optB86b-vdW on r2SCAN geometries predicts that the Re interstitial (Reᵢ) in titanium silicon carbide [P6₃/mmc, #194] (remark: not checked against measurements) has a solution energy (against bulk Re) of 1.93 eV.
RPBE//r2SCAN+rVV10 gives the etch step *OH + *OH → *O + H2O(g) (H2O forming from OH and a neighbouring OH; once the site has reacted with 2 HF) on bare bixbyite In2O3(111) (1.78 nm² cell) (remark: not checked against measurements; the initial surface may have a lower form; the product is barely a minimum) a reverse barrier (from the adsorbed products) of 0.06 eV.
transition-state theory on r2SCAN+rVV10 predicts that the reaction Ge-Se + H2 → Ge-H + H-Se of one molecule with one Ge-Se bond in amorphous GeSe network (scission of one 2.4 Å bond chosen for its low-energy product, with 4 Se around the attacked germanium and 2 Ge subtending 94° at the leaving selenium) (remark: not checked against measurements; a learned potential made the glass; may be several orders of magnitude too high; no tunnelling or back reaction) has a log10 of the rate constant in s⁻¹ (once the molecule is beside the bond, 25 °C) of -14.0 and a log10 of the rate per bond in s⁻¹ (in equilibrium with the gas at 1 bar, 25 °C) of -22.7.
LAK on r2SCAN geometries predicts that an O atom (bonded to 2 In, 1 Ga and 1 Zn; 2.77 Å from the defect) at an O vacancy with one H 4.0 Å away (charge -1; as H on metal; the missing O was bonded to 2 In and 2 Zn; the metals nearest to the vacant site are In at 1.3 Å, In at 1.7 Å, In at 2.8 Å, Zn at 3.8 Å and Ga at 3.8 Å) in amorphous In-Ga-Zn-O (In:Ga:Zn = 3:1:2) (remark: such values missed their lab check; a learned potential made the glass; metals trap two of the electrons, and in HSE06 such forms are almost never as stable as charge +1) has a quadrupole coupling C_Q of ¹⁷O of 1.41 MHz.
r2SCAN-D4/SMD//B3LYP-D4 gives Si-N bond breaking by acid hydrolysis (H₃O⁺ in water, Si3N4 cluster model SiF₃-N(SiH₃)₂) (+1 explicit H2O, [etchant] = 1 M, associative route) (remark: this method missed its lab check; with so few waters the separated reactants lie too high, so the etchant seems too reactive) a Gibbs energy of the reactant complex relative to the separated reactants (25 °C) of 31.7 kJ/mol, a Gibbs energy of the first transition state relative to the separated reactants (Si-O forms, 25 °C) of 93.0 kJ/mol, a Gibbs energy of the first intermediate relative to the separated reactants (adduct, 25 °C) of 82.2 kJ/mol, a Gibbs energy of the second transition state relative to the separated reactants (H transfer, 25 °C) of 86.0 kJ/mol, a Gibbs energy of the second intermediate relative to the separated reactants (adduct, 25 °C) of 39.2 kJ/mol and a Gibbs energy of the third transition state relative to the separated reactants (Si-N breaks and H transfer, 25 °C) of 56.4 kJ/mol.
DFT-HSE06 gives Si self-diffusion along the Σ3 (112)[1-10] symmetric tilt grain boundary in diamond-cubic Si (q = 0) (remark: not checked against measurements) a formation energy of the Si vacancy of 3.41 eV and a formation energy of the Si self-interstitial of 2.53 eV.
LAK on r2SCAN geometries predicts that a Zn atom (bonded to 4 O; 2.59 Å from the defect) at interstitial H (charge -1; as a hydroxyl; nearest metals Ga at 2.5 Å, Ga at 2.6 Å, Zn at 2.6 Å, Zn at 2.9 Å and Zn at 3.4 Å) in amorphous Ga-Zn oxide (Ga:Zn = 1:1) (remark: such values missed their lab check; a learned potential made the glass; metals trap two of the electrons; includes a lasting rearrangement of the glass; the sign means little, as η is near 1) has a quadrupole coupling C_Q of ⁶⁷Zn of -26.0 MHz.
PBEsol ΔSCF on r2SCAN+rVV10 geometries predicts that an S atom (bonded to H and C, and to Pt of the surface) of intact adsorbed EtSH on bare Pt(111) slab (areal coverage of 0.94 per square nanometer) (remark: its lab check passed, but had no case like this) has a core-level S 2p3/2 binding energy (from the Fermi level, calibrated to one measured line) of 163.43 eV.